Within r²SCAN, monoclinic AlRuO₄ (space group C2/m) is found to have a degree of spin polarisation of a current flowing in the best direction of 0.0 %, a max. AM spin splitting of 0.00 eV and a mean altermagnetic spin-splitting energy ⟨ΔE⟩ of 0.000 eV.
monoclinic Li₅Cr₂RuO₈ (space group C2) was studied in r²SCAN, where its degree of spin polarisation of a current flowing in the best direction equals 0.0 %, its max. AM spin splitting equals 0.00 eV, its mean altermagnetic spin-splitting energy ⟨ΔE⟩ equals 0.000 eV and its altermagnetic (AM) stabilisation energy ΔE = min(E_non-AM) − min(E_AM) equals -4.1 meV per magnetic atom.
Within r2SCAN+U, monoclinic Li₂Fe₃RuO₈ (space group C2/m) is found to have a degree of spin polarisation of a current flowing in the best direction of 0.0 %, a max. AM spin splitting of 0.00 eV and a mean altermagnetic spin-splitting energy ⟨ΔE⟩ of 0.000 eV.
tetragonal NaMoBr₄ (space group I4₁md) was studied in r²SCAN, where its degree of spin polarisation of a current flowing in the best direction equals 0.0 %, its max. AM spin splitting equals 0.00 eV, its mean altermagnetic spin-splitting energy ⟨ΔE⟩ equals 0.000 eV and its altermagnetic (AM) stabilisation energy ΔE = min(E_non-AM) − min(E_AM) equals -0.9 meV per magnetic atom.
hexagonal BaCoO₃ was studied in r²SCAN, where its degree of spin polarisation of a current flowing in the best direction equals 0.0 %, its max. AM spin splitting equals 0.00 eV, its mean altermagnetic spin-splitting energy ⟨ΔE⟩ equals 0.000 eV and its altermagnetic (AM) stabilisation energy ΔE = min(E_non-AM) − min(E_AM) equals -200.9 meV per magnetic atom.
Within r2SCAN+U, orthorhombic La₂CoO₄ is found to have a degree of spin polarisation of a current flowing in the best direction of 0.0 %, a max. AM spin splitting of 0.00 eV, a mean altermagnetic spin-splitting energy ⟨ΔE⟩ of 0.000 eV and an altermagnetic (AM) stabilisation energy ΔE = min(E_non-AM) − min(E_AM) of -0.2 meV per magnetic atom.
orthorhombic Na₂CrO₃ (space group Cmc2₁) was studied in r²SCAN, where its degree of spin polarisation of a current flowing in the best direction equals 0.0 %, its max. AM spin splitting equals 0.00 eV, its mean altermagnetic spin-splitting energy ⟨ΔE⟩ equals 0.000 eV and its altermagnetic (AM) stabilisation energy ΔE = min(E_non-AM) − min(E_AM) equals -55.8 meV per magnetic atom.
Within r2SCAN+U, monoclinic CsMnHP₃O₁₀ (space group C2) is found to have a degree of spin polarisation of a current flowing in the best direction of 0.0 %, a max. AM spin splitting of 0.00 eV and a mean altermagnetic spin-splitting energy ⟨ΔE⟩ of 0.000 eV.
Within r2SCAN+rVV10, KMnSb (space group P4/nmm) is found to have a degree of spin polarisation of a current flowing in the best direction of 0.0 %, a max. AM spin splitting of 0.00 eV and a mean altermagnetic spin-splitting energy ⟨ΔE⟩ of 0.000 eV.
Within r²SCAN, orthorhombic MgCoGa (space group Pnma) is found to have a degree of spin polarisation of a current flowing in the best direction of 17 %, a max. AM spin splitting of 0.37 eV, a mean altermagnetic spin-splitting energy ⟨ΔE⟩ of 0.045 eV and an altermagnetic (AM) stabilisation energy ΔE = min(E_non-AM) − min(E_AM) of 14.8 meV per magnetic atom.
Within r²SCAN, K3MoF6 (space group Fm-3m) is found to have a degree of spin polarisation of a current flowing in the best direction of 0.0 %, a max. AM spin splitting of 0.00 eV and a mean altermagnetic spin-splitting energy ⟨ΔE⟩ of 0.000 eV.
tetragonal NaMnSb (space group P4/nmm) was studied in r²SCAN, where its degree of spin polarisation of a current flowing in the best direction equals 0.0 %, its max. AM spin splitting equals 0.00 eV and its mean altermagnetic spin-splitting energy ⟨ΔE⟩ equals 0.000 eV.
stannite-type Cu₂FeGeS₄ was studied in r²SCAN, where its degree of spin polarisation of a current flowing in the best direction equals 0.0 %, its max. AM spin splitting equals 0.00 eV and its mean altermagnetic spin-splitting energy ⟨ΔE⟩ equals 0.000 eV.
Within r²SCAN, Bi2CuO4 (space group Pnnm) is found to have a degree of spin polarisation of a current flowing in the best direction of 0.0 %, a max. AM spin splitting of 0.00 eV, a mean altermagnetic spin-splitting energy ⟨ΔE⟩ of 0.000 eV and an altermagnetic (AM) stabilisation energy ΔE = min(E_non-AM) − min(E_AM) of -10.6 meV per magnetic atom.
6H-BaFeO₂F was studied in r2SCAN+rVV10, where its degree of spin polarisation of a current flowing in the best direction equals 0.0 %, its max. AM spin splitting equals 0.00 eV, its mean altermagnetic spin-splitting energy ⟨ΔE⟩ equals 0.000 eV and its altermagnetic (AM) stabilisation energy ΔE = min(E_non-AM) − min(E_AM) equals -0.2 meV per magnetic atom.
Within r2SCAN+U, monoclinic MnFeO(AsO₄) (space group C2/c) is found to have a degree of spin polarisation of a current flowing in the best direction of 0.0 %, a max. AM spin splitting of 0.00 eV, a mean altermagnetic spin-splitting energy ⟨ΔE⟩ of 0.000 eV and an altermagnetic (AM) stabilisation energy ΔE = min(E_non-AM) − min(E_AM) of 0.0 meV per magnetic atom.